[RPBE] InAlO3 [R-3c, No. 167] (remark: doubtful: it includes the strain energy of another functional's geometry): formation energy from the elements = -1.99 eV/atom
[PBE] Pb2RuSnO6 [P4/mmm, No. 123] (remark: doubtful: it includes the strain energy of another functional's geometry): formation energy from the elements = -1.08 eV/atom
[PBE] CrRuO3 [R3c, No. 161] (remark: not the ground state): formation energy from the elements = -1.34 eV/atom
[PBEsol] WSeO6 [P4mm, No. 99]: formation energy from the elements = -1.15 eV/atom
[PET-OMat-S (machine-learned potential)] Be3ZnS3Se [R3m]: formation energy from the elements = -0.89 eV/atom
[PBE+D3(BJ)] InSbSe2Te [R3m, No. 160]: formation energy from the elements = -0.28 eV/atom
[PBE] RuNbO4 [Cmmm, No. 65] (remark: doubtful: it includes the strain energy of another functional's geometry): formation energy from the elements = -1.81 eV/atom
[PET-OMat-S (machine-learned potential)] CoIrSi4 [R-3m, No. 166]: formation energy from the elements = -0.45 eV/atom